Calculated properties

HSE06-D3(BJ)//r2SCAN+rVV10 run on GaN(0001):Cl (3 Cl per 4 top Ga), reaction Ga(NMe2)* + Cl* + HNMe2(g) → Ga(NMe2)2* + HCl(g) at a top Ga atom (originally bonded to 3 N and 2 Cl), 1.05 nm² surface cell (remark: not checked against measurements; a state may be metastable; the polar slab has an unscreened field) finished: reaction energy of the ligand's uptake = 2.29 eV
HSE06 ΔSCF on r2SCAN+rVV10 geometries run on F/a-HfO2 at 6.7 F atoms nm⁻², surface Hf atom (bonded to 3 O and 3 F, and to N of the adsorbate; 2.7 Å below the adsorbate-free surface's top heavy atom) beside intact adsorbed HNMe2, adsorbate coverage of 0.84 per nm² (remark: its lab check passed, but had no case like this; one small patch, and a learned potential made the glass; the surface is metastable, as it has a lower form; a bond of the surface opens; less sure for a transition metal in a compound) finished: core-level Hf 4f7/2 binding-energy shift (relative to the substrate's own line) = 0.59 eV
r2SCAN with half a core hole run on a-In–Ga–Zn–O with cation ratio In:Ga:Zn = 1:4:1, O atom (neighbours Ga at 1.86 Å (which has 4 O), Ga at 1.90 Å (4 O), Ga at 2.03 Å (5 O); 2.52 Å from the defect) at an O vacancy (charge +2; the missing O was bonded to 1 In and 2 Ga; nearest metals Ga at 2.6 Å, In at 2.6 Å, Ga at 2.8 Å, Ga at 3.0 Å and Ga at 3.2 Å) (remark: such values missed their lab check; a learned potential made the glass) finished: shift of the onset of the O K-edge absorption (relative to the same atom without the defect) = 0.32 eV, shift of the centroid of the O K-edge absorption (relative to the same atom without the defect) = -0.20 eV
r2SCAN molecular dynamics run on β-Si3N4(0001) with 6.0 OH and 6.0 NH per nm², one impact of a neutral 50 eV Ar atom, incident along the normal, on a line that passes 1.51 Å from H 1.1 Å above the top and 0.44 Å from H 0.5 Å above the top, slab at 0 K, depths below the host's highest atom, negative above it (remark: one trajectory, not a mean) finished: kinetic energy of the slab (at 34.1 fs) = 10.28 eV, kinetic energy of the slab (at 68 fs) = 10.32 eV, kinetic energy of the slab (at 101.6 fs) = 14.31 eV, kinetic energy of the slab (at 138.4 fs) = 12.48 eV, kinetic energy of the slab (at 161.6 fs) = 10.06 eV, kinetic energy of the slab (at 201.9 fs) = 10.08 eV
r2SCAN+rVV10 run on monoclinic (P21/c) ZrO2 with Pr on 18.8% of the cation sites and compensating vacancies on 4.69% of the O sites, stress-free, one quasi-random Zr26Pr6O61 cell (remark: not checked against measurements) finished: Hill bulk modulus = 152 GPa, Hill shear modulus = 72 GPa
r2SCAN with HSE06 band edges run on B-Ta2O5 (C2/c, monoclinic), N interstitial (N_i), under the most favourable growth conditions for the dopant, Δμ_N = -1.03 eV relative to the elemental phase (remark: a lower state may be missing; an unsure finite-size correction; not checked against measurements) finished: formation energy with Fermi level at valence band top (charge +5) = -4.01 eV
HSE06 run on α-Al2O3 (R-3c, rhombohedral), Na incorporated on the Al sublattice (Na_Al), charge -1, spin 1/2, about C1 symmetry, nucleus: O with 4 Al at 1.87 to 2.04 Å, 2.18 Å from the atom with the most spin finished: isotropic ¹⁷O hyperfine coupling a = -52.6 MHz, axial ¹⁷O hyperfine coupling b (A∥ = a + 2b) = -46.7 MHz, quadrupole coupling eQVzz/h of ¹⁷O = -4.92 MHz, field-gradient asymmetry η = 0.75, net spin on the atom (in its Voronoi cell) = 0.276 electrons, net s spin on the atom (in its PAW sphere) = 0.008 electrons
ωB97X-D3(BJ) run on gaseous Zr(CH3)2Cl2 finished: dipole moment = 1.82 D